DFT results

formula	space group	system	lab value	functional	remark	result
Ti2Rh2BiAs	P-4m2	-	-	GGA-PBEsol	doubtful	mean electronic relative permittivity 20.73; long-wavelength refractive index (mean over directions) 4.553
BaSr3Br4I4	I4mm	-	-	r²SCAN	-	mean electronic relative permittivity 3.740; long-wavelength refractive index (mean over directions) 1.934; birefringence (extraordinary less ordinary index) 0.011
ordered Mg₀.₂Cd₀.₄Hg₀.₄S	Imm2, orthorhombic	-	-	GGA-PBEsol	doubtful	mean electronic relative permittivity 7.522; mean lattice thermal conductivity at 300 K 1.962 W/(m K); mean lattice thermal conductivity at 300 K with a single isotope of each element 1.994 W/(m K); long-wavelength refractive index (mean over directions) 2.743
K₂HfF₄Cl₂	C2/m, monoclinic	-	-	GGA-PBEsol	-	mean electronic relative permittivity 2.417; long-wavelength refractive index (mean over directions) 1.555
Mg3Zn3S2Te4	Cm	-	-	r²SCAN	-	mean electronic relative permittivity 5.807; long-wavelength refractive index (mean over directions) 2.410
InGa3P4	P3m1	-3.6% biaxial strain in the (10-10) plane, other dimensions held	-	r²SCAN	doubtful	mean electronic relative permittivity 9.047; long-wavelength refractive index (mean over directions) 3.008
LiRhS2	P-3m1	+4.5% shear strain between [0001] and [1-100]	-	GGA-PBEsol	doubtful	mean electronic relative permittivity 14.65; long-wavelength refractive index (mean over directions) 3.828
K₃Sc₃Se₂STe₃	Cm, monoclinic	-	-	r2SCAN+D3(BJ)-ATM	-	mean electronic relative permittivity 6.603; long-wavelength refractive index (mean over directions) 2.570
TiO₂	Fd3̄m, cubic	-	TiO2 (phase not stated): refractive index = 2.7 (at 632 nm, 298 K); TiO2 (rutile, P42/mnm): electronic permittivity = 7.37 (weighted mean over directions), size of the birefringence = 0.287 (mean value)	GGA-PBEsol	-	mean electronic relative permittivity 3.207; long-wavelength refractive index (mean over directions) 1.791; birefringence (extraordinary less ordinary index) 0.000
ordered In₀.₂₅Ga₀.₇₅N	Pm, monoclinic	-	-	GGA-PBEsol	doubtful	mean electronic relative permittivity 6.686; long-wavelength refractive index (mean over directions) 2.586
ordered Rb₀.₈K₀.₂H	R3̄m, rhombohedral	-	-	r2SCAN+D3(BJ)	-	mean electronic relative permittivity 2.632; long-wavelength refractive index (mean over directions) 1.622; birefringence (extraordinary less ordinary index) 0.001
MgCdSeS	P1	-	-	r²SCAN	-	mean electronic relative permittivity 5.165; long-wavelength refractive index (mean over directions) 2.273
Cd2Zn2S3Se	Amm2	-	-	r²SCAN	-	mean electronic relative permittivity 5.756; long-wavelength refractive index (mean over directions) 2.399
ordered Hf₀.₇₅Ti₀.₂₅RhAs	P4̄3m, cubic	-	-	GGA-PBEsol	doubtful	mean electronic relative permittivity 17.92; long-wavelength refractive index (mean over directions) 4.233
seifertite (SiO2)	Pbcn	-	SiO2 (phase not stated): electronic permittivity = 2.3 (from n squared); SiO2 (tridymite): refractive index = 1.47 (at 589 nm)	r²SCAN	-	mean electronic relative permittivity 3.316; long-wavelength refractive index (mean over directions) 1.821
Lu₂O₂Se	P3̄m1, trigonal	-	-	r²SCAN	-	mean electronic relative permittivity 5.250; long-wavelength refractive index (mean over directions) 2.291; birefringence (extraordinary less ordinary index) -0.007